DFT results

Crystal & Symmetry & Case & Theory & Remark & Result \\
\hline
baddeleyite-type hafnium dioxide & - & interstitial Au, overall spin moment 0 μB when the defect charge is +1, 1 μB when it is 0 & HSE06 & one charge is never the lowest (negative U); such energies were too low in their lab check & vertical emission energy if radiative (electron capture at charge +1) 0.44 eV; vertical photoionization energy (electron release from charge 0) 2.79 eV \\
diamond cubic Si & Fd-3m & interstitial Y, net spin 0 μB at charge +3 and 1 μB at charge +2 & HISS & such values missed their lab check & vertical emission energy if radiative (electron capture at charge +3) 0.89 eV; vertical photoionization energy (electron release from charge +2) 1.04 eV; vertical emission energy if radiative (hole capture at charge +2) 0.38 eV; vertical photoionization energy (hole release from charge +3) 0.53 eV \\
Si2N2O & Cmc21 & vacancy of Si, net spin 0 μB at charge 0 and 1 μB at charge -1, in a metastable form at charge 0 & DD-r2SCAN & a lower electronic state was found; one charge is never the lowest (negative U); such values missed their lab check & vertical emission energy if radiative (electron capture at charge 0) 3.52 eV; vertical photoionization energy (hole release from charge 0) 4.53 eV \\
zinc-blende GaAs & F-43m & vacancy of Ga, net spin 3 μB at charge 0 and 2 μB at charge -1 & HISS & the spin is unsure; such values missed their lab check & vertical emission energy if radiative (electron capture at charge 0) 0.96 eV; vertical photoionization energy (electron release from charge -1) 1.57 eV; vertical emission energy if radiative (hole capture at charge -1) 0.15 eV; vertical photoionization energy (hole release from charge 0) 0.76 eV \\
CuAu-type InGaAs2 & - & substitutional Tc on the Ga site, overall spin moment 1 μB when the defect charge is +1, 0 μB when it is 0 & HISS & such values missed their lab check & vertical emission energy if radiative (electron capture at charge +1) 0.57 eV; vertical photoionization energy (electron release from charge 0) 0.74 eV; vertical emission energy if radiative (hole capture at charge 0) 0.21 eV; vertical photoionization energy (hole release from charge +1) 0.38 eV \\
4H-carborundum & - & substitutional Mg on the Si site, at the k site of Si, total magnetic moment 3 μ_B for q = +1 and 2 μ_B for q = 0 & DD-r2SCAN & such values missed their lab check & vertical emission energy if radiative (electron capture at charge +1) 2.69 eV; vertical photoionization energy (electron release from charge 0) 3.37 eV; vertical emission energy if radiative (hole capture at charge 0) 0.13 eV; vertical photoionization energy (hole release from charge +1) 0.81 eV \\
wurtzite gallium(III) nitride & - & interstitial Ir, N↑ − N↓ equivalent to 0 μB at q = +3 and 1 μB at q = +2, higher-lying local minimum at q = +2 & r2SCAN & one charge is never the lowest (negative U); such energies were too low in their lab check & vertical emission energy if radiative (electron capture at charge +3) 0.32 eV; vertical photoionization energy (electron release from charge +2) 2.29 eV; vertical emission energy if radiative (hole capture at charge +2) 0.08 eV; vertical photoionization energy (hole release from charge +3) 2.04 eV \\
monoclinic gallia & - & Ga vacancy, on Ga bonded to 4 O at 1.84 Å on average, magnetization 2 μB per cell at charge +1 and 1 μB per cell at charge 0 & HSE06 & the same atoms are lower as another defect; one charge is never the lowest (negative U); such energies were too low in their lab check & vertical emission energy if radiative (electron capture at charge +1) 1.14 eV; vertical photoionization energy (electron release from charge 0) 3.82 eV \\
monoclinic zirconium oxide & P21/c & substitutional Os on the Zr site, N↑ − N↓ equivalent to 1 μB at q = -3 and 0 μB at q = -4, higher-lying local minimum at q = -3 & DD-r2SCAN & one charge is never the lowest (negative U); the host also self-traps holes; such values missed their lab check & vertical emission energy if radiative (hole capture at charge -4) 3.67 eV; vertical photoionization energy (hole release from charge -3) 5.51 eV \\
InGaZnO4 & P2/m & Fe on Ga's site, with its cations ordered, net spin 4 μB at charge +1 and 5 μB at charge 0 & DD-r2SCAN & such values missed their lab check & vertical emission energy if radiative (electron capture at charge +1) 2.07 eV; vertical photoionization energy (hole release from charge +1) 2.01 eV \\
β-trisilicon tetranitride & - & Si antisite on the N site, at the N site with 3 Si neighbors (average distance 1.73 Å), spin moment 1 μB in the 0 charge state and 0 μB in the -1 charge state, with the -1 charge state in a metastable structure & r2SCAN & one charge is never the lowest (negative U); such energies were too low in their lab check & vertical emission energy if radiative (electron capture at charge 0) 0.69 eV; vertical photoionization energy (electron release from charge -1) 2.09 eV; vertical emission energy if radiative (hole capture at charge -1) 2.90 eV; vertical photoionization energy (hole release from charge 0) 4.30 eV \\
zinc-blende SiGe & - & B-vacancy pair (B_Si–V_Ge), ordered alloy, total magnetic moment 1 μB for q = 0 and 0 μB for q = -1 & HISS & the same atoms are lower as another defect; the spin is unsure; such values missed their lab check & vertical emission energy if radiative (electron capture at charge 0) 0.25 eV; vertical photoionization energy (electron release from charge -1) 0.97 eV; vertical emission energy if radiative (hole capture at charge -1) 0.39 eV; vertical photoionization energy (hole release from charge 0) 1.10 eV \\
low quartz (silicon dioxide) & - & interstitial N, overall spin moment 0 μB when the defect charge is +1, 1 μB when it is 0 & DD-r2SCAN & a lower electronic state was found; such values missed their lab check & vertical emission energy if radiative (electron capture at charge +1) 5.05 eV; vertical photoionization energy (electron release from charge 0) 8.60 eV; vertical emission energy if radiative (hole capture at charge 0) 1.98 eV; vertical photoionization energy (hole release from charge +1) 5.53 eV \\
zinc-blende indium(III) phosphide & - & substitutional Ga on the P site, N↑ − N↓ equivalent to 0 μB at q = +4 and 1 μB at q = +3, higher-lying local minimum at q = +3 & HSE06 & it has rearranged away from the named sites; one charge is never the lowest (negative U); such energies were too low in their lab check & vertical emission energy if radiative (electron capture at charge +4) 0.80 eV; vertical photoionization energy (electron release from charge +3) 1.31 eV; vertical photoionization energy (hole release from charge +4) 0.55 eV \\
cubic C (carbon) & Fd-3m & Fe substitutional, overall spin moment 1 μB when the defect charge is +1, 0 μB when it is 0 & DD-r2SCAN & such values missed their lab check & vertical emission energy if radiative (electron capture at charge +1) 5.00 eV; vertical photoionization energy (electron release from charge 0) 5.14 eV; vertical emission energy if radiative (hole capture at charge 0) 0.45 eV; vertical photoionization energy (hole release from charge +1) 0.59 eV \\
wurtzite aluminium nitride & - & Be-vacancy pair (Be_Al–V_Al), overall spin moment 1 μB when the defect charge is -1, 0 μB when it is -2 & r2SCAN & the spin is unsure; may be a broken-symmetry spin state; the pair isn't bound at some charges; such energies were too low in their lab check & vertical emission energy if radiative (electron capture at charge -1) 2.62 eV; vertical photoionization energy (electron release from charge -2) 3.61 eV; vertical emission energy if radiative (hole capture at charge -2) 1.29 eV; vertical photoionization energy (hole release from charge -1) 2.28 eV \\